Simulation summary

Q: What does GGA-PBEsol give for perovskite GdScO3 ((111) film at -2% biaxial strain, space group P21/c, pseudocubic axes a ≤ b ≤ c, single domain at 0 K and fixed strain) (remark: not checked against measurements)?
A: The directionally averaged static relative permittivity ε_r is 25.4, the static out-of-plane permittivity is 26.0, the static κ along the a axis is 27.4, the b-axis static dielectric constant is 24.5 and the c-axis static dielectric constant is 24.5.

Task: estimate the DFT-LDA result for Hf0.5Zr0.5O2 in the tetragonal P42/nmc phase with 3.12% gallium and 3.12% phosphorus substitution on the cation sublattice (0 GPa, Hf15Zr15GaPO64 quasirandom supercell, single configuration) (remark: the same calculation in r2SCAN+rVV10 missed its lab check; linear only in small fields).
Answer: orientationally averaged static dielectric constant, clamped cell 42.2, smallest principal component of the clamped static dielectric tensor 24.9, intermediate principal static κ at fixed strain 47.0 and largest principal static dielectric constant at fixed strain 54.6

Q: What does GGA-PBEsol give for anatase-phase TiO2 in which 2 Y and 1 W replace Ti atoms in a cell of 16 formula units (lowest-energy configuration found, relaxed to zero stress, space group P1, parent anatase axes with a ≤ b, single domain at 0 K and constant strain) (remark: the same calculation in r2SCAN+rVV10 missed its lab check; the cell is polar, so this may be a frozen ferroelectric's response)?
A: The directionally averaged static relative permittivity ε_r is 41.9, the static κ along the a axis is 49.8, the b-axis static dielectric constant is 52.6 and the c-axis static dielectric constant is 23.4.

Task: estimate the DFT-LDA result for rutile TiO2 with 2 Sc for Ti and 1 Mo for Ti in 16 formula units (lowest arrangement found, stress-free, space group Fmm2, the ideal rutile cell's axes a ≤ b, single domain at 0 K and fixed strain) (remark: the same calculation in r2SCAN+rVV10 missed its lab check; the rutile cell can't hold a distortion that may lower it; functionals disagree over twofold along one direction; functionals give different space groups; the cell is polar, so this may be a frozen ferroelectric's response; undoped rutile TiO2 comes out much too soft).
Answer: directionally averaged static relative permittivity ε_r 396, static κ along the a axis 356, b-axis static dielectric constant 356 and c-axis static dielectric constant 477

Q: What does r2SCAN+rVV10 give for polar orthorhombic (Pca21) ZrO2 with La on 9.38% of the cation sites and V on 9.38% of the cation sites (stress-free, one quasi-random Zr26La3V3O64 cell) (remark: the polar phase is strongly distorted)?
A: The orientationally averaged static dielectric constant, clamped cell is 33.5, the long-axis (a) static dielectric constant, strain-clamped is 24.3, the b-axis static k value at fixed strain is 34.1 and the polar-axis (c) static dielectric constant, strain-clamped is 42.1.

Task: estimate the GGA-PBEsol result for Hf0.5Zr0.5O2 in the tetragonal P42/nmc phase with 6.25% barium and 12.5% niobium substitution on the cation sublattice (0 GPa, Hf13Zr13Nb4Ba2O64 quasirandom supercell, single configuration) (remark: the same calculation in r2SCAN+rVV10 missed its lab check; the tetragonal cell is distorted, and is tetragonal only on average; the cell is held, and may deform if free).
Answer: orientationally averaged static dielectric constant, clamped cell 36.6, smallest principal component of the clamped static dielectric tensor 20.9, intermediate principal static κ at fixed strain 37.9 and largest principal static dielectric constant at fixed strain 51.0

Task: estimate the GGA-PBEsol result for Ruddlesden-Popper Sr4Hf3O10 ((001) film at -2% biaxial strain, space group P21/c, the ideal Ruddlesden-Popper cell's axes a ≤ b, single domain at 0 K and fixed strain) (remark: not checked against measurements; the Ruddlesden-Popper cell can't hold tilts that may lower it).
Answer: directionally averaged static relative permittivity ε_r 27.5, static out-of-plane permittivity 19.8, static κ along the a axis 31.4, b-axis static dielectric constant 31.4 and c-axis static dielectric constant 19.8

Task: estimate the GGA-PBEsol result for perovskite SrTiO3:Pb (2 Pb_Sr per 8 f.u.) (one special quasirandom structure, stress-free, symmetry Pm, pseudocubic axes a ≤ b ≤ c, single domain, 0 K, clamped) (remark: the same calculation in r2SCAN+rVV10 missed its lab check; a very soft mode makes the permittivity uncertain along one axis; the cell is polar, so this may be a frozen ferroelectric's response; its symmetry isn't settled; omits the quantum motion that keeps real SrTiO3 non-polar).
Answer: directionally averaged static relative permittivity ε_r 610, static κ along the a axis 1580, b-axis static dielectric constant 129 and c-axis static dielectric constant 108

Task: estimate the r²SCAN result for monoclinic (P21/c) Hf0.5Zr0.5O2 with La on 3.12% of cation sites and H on 1.56% of anion sites (0 GPa, Zr16Hf15LaO63H quasirandom supercell, single configuration).
Answer: orientationally averaged static dielectric constant, clamped cell 19.3, smallest principal component of the clamped static dielectric tensor 16.0, intermediate principal static κ at fixed strain 20.1 and largest principal static dielectric constant at fixed strain 21.7

Q: What does GGA-PBEsol give for Nd-doped monoclinic ZrO2 (P21/c) with Nd on 6.25% of cation sites and charge-compensating vacancies on 1.56% of O sites (coherent with the (001) plane of the polar phase at -2% biaxial strain, in its own most stable orientation, one SQS supercell (Zr30Nd2O63)) (remark: not checked against measurements)?
A: The orientationally averaged static dielectric constant, clamped cell is 20.1, the out-of-plane static permittivity at fixed strain, long axis along the film normal and twofold axis in plane is 17.1, the average high-frequency dielectric constant ε_∞ is 5.30, the smallest principal component of the clamped static dielectric tensor is 16.9, the intermediate principal static κ at fixed strain is 20.9 and the largest principal static dielectric constant at fixed strain is 22.3.

Task: estimate the r²SCAN result for polar orthorhombic (Pca21) Hf0.5Zr0.5O2 with Al on 6.25% of the cation sites and P on 6.25% of the cation sites (stress-free, one quasi-random Hf14Zr14Al2P2O64 cell).
Answer: orientationally averaged static dielectric constant, clamped cell 26.5, long-axis (a) static dielectric constant, strain-clamped 20.3, b-axis static k value at fixed strain 26.1 and polar-axis (c) static dielectric constant, strain-clamped 32.9

Q: What does GGA-PBEsol give for Si-doped t-Hf0.25Zr0.75O2 (P42/nmc, 6.25% Si on cation sites) (0 GPa, Zr23Hf7Si2O64 quasirandom supercell, single configuration) (remark: the same calculation in r2SCAN+rVV10 missed its lab check; the tetragonal cell is distorted, and is tetragonal only on average)?
A: The orientationally averaged static dielectric constant, clamped cell is 49.5, the smallest principal component of the clamped static dielectric tensor is 21.0, the intermediate principal static κ at fixed strain is 52.2 and the largest principal static dielectric constant at fixed strain is 75.4.